DFT results

## α-cristobalite SiO2(101) with 4.9 single silanols per nm², band of the bend of OH bonded to Hf and Si (one mode per cell) at the reacting site after the step Hf-O-H* + SiH3(NiPr2) → Hf-O-SiH3* + HNiPr2 (earlier: HfCl4 binds at O-H and loses Cl as HCl, then H2O replaces the grafted group's Cl with OH, releasing HCl (three times)), 1.6 nm² cell
r2SCAN+rVV10 results
remark: the product may have lower forms
share of the named motion in the band: 48 %